Q: What does r2SCAN+rVV10 give for SiMe4 adsorbed on hydroxylated monoclinic ZrO2(-111), with 4.5 bridging OH per nm² (coverage 0.75 per nm², intact)?
A: The min. nonbonded d(H···Zr), H in adsorbate, Zr in surface is 2.80 Å.